First-principles data

magnesium palladium antimonide MgPd14Sb in P4/mmm, #123, 121Sb Mössbauer resonance by r2SCAN => Sb isomer shift relative to InSb 1.94 mm/s, Sb quadrupole coupling constant 1.43 mm/s, Vzz(Sb) -3.27 ×10²¹ V/m², asymmetry parameter of the electric field gradient at Sb 0.00
CaGdCuTeSe2 in Cmcm, #63 by r²SCAN+rVV10 => effective electron mass in the a direction 0.31 m_e, electron effective mass along b 1.7 m_e, me* along c 3.5 m_e
strontium gadolinium oxide SrGd2O4 in Fd-3m, #227 by r2SCAN => Vzz(Sr) 0.00 ×10²¹ V/m², Vzz(Gd) -17.0 ×10²¹ V/m², asymmetry parameter of the electric field gradient at Gd 0.00, absolute value of eQV_zz/h at the gadolinium nucleus 521 MHz, Gd NQR frequency ν_NQR (highest line) 261 MHz, Vzz(O) -1.11 ×10²¹ V/m²
intermetallic YAg7Al5 in Imm2, #44 by r2SCAN => plasma frequency 4.05 eV, r.m.s. Fermi speed 5.89 ×10⁵ m/s, electrical resistivity times electron MFP 19.2 ×10⁻¹⁶ Ω m², lowest Drude plasma frequency 3.93 eV, maximum Drude plasma frequency 4.26 eV, ρλ product along the best axis 18.6 ×10⁻¹⁶ Ω m²
francium sodium arsenide Fr2NaAs in P63/mmc, #194 by r²SCAN+rVV10 => Vzz(Fr) 6.60 ×10²¹ V/m², asymmetry parameter of the electric field gradient at Fr 0.00, Vzz(Na) 2.18 ×10²¹ V/m², asymmetry parameter of the electric field gradient at Na 0.00, absolute value of eQV_zz/h at the sodium nucleus 5.48 MHz, Na NQR frequency ν_NQR (highest line) 2.74 MHz
intermetallic Ir2Al3 in P-3m1, #164 by r2SCAN => nearest-neighbour Ir–Al distance 2.49 Å
platinum indium silicide Pt2InSi2 in C2/m, #12 by r2SCAN => N(EF) with SOC 0.23 per eV per atom
intermetallic Ba3CaMg in Pm-3m, #221 by r2SCAN => calcium site moment 0.09 μ_B, magnesium site moment -0.15 μ_B
yttrium germanide YGe in I41/amd, #141 by r2SCAN => Vzz(Y) -1.71 ×10²¹ V/m², asymmetry parameter of the electric field gradient at Y 0.27, Vzz(Ge) -11.0 ×10²¹ V/m², asymmetry parameter of the electric field gradient at Ge 0.08, absolute value of eQV_zz/h at the germanium nucleus 52.2 MHz, Ge NQR frequency ν_NQR (highest line) 8.70 MHz
intermetallic CoNi5 in P-6m2, #187 by r2SCAN => real part of the relative permittivity at 633 nm -14, imaginary part of the dielectric function at 633 nm 24
MgPt2Zn in Cmmm by r2SCAN => Vzz(Mg) -0.55 ×10²¹ V/m², asymmetry parameter of the electric field gradient at Mg 0.49, absolute value of eQV_zz/h at the magnesium nucleus 2.65 MHz, Mg NQR frequency ν_NQR (highest line) 0.763 MHz, Vzz(Zn) -2.40 ×10²¹ V/m², asymmetry parameter of the electric field gradient at Zn 0.43
HfTi5Zn4 in P4/mmm by r2SCAN => DOS(EF) 0.57 per eV per atom
VBrF in C2/m by r²SCAN+U+rVV10 => net magnetization 0.00 μ_B/atom
lithium lead scandium oxide LiPbScO4 in Imma, #74 by r2SCAN => ΔE(VB1–VB2) 0.03 eV
C8H9N3O2 in P-1, #2 by r²SCAN+rVV10 => ΔE(VB1–VB2) 0.01 eV
Cs3VO3Se in P21/m, #11 by r²SCAN+rVV10 => elastic tensor component C11 33.4 GPa, elastic tensor component C12 13.7 GPa, elastic tensor component C13 19.4 GPa, elastic tensor component C22 49.1 GPa, elastic tensor component C23 19.4 GPa, elastic tensor component C33 55.0 GPa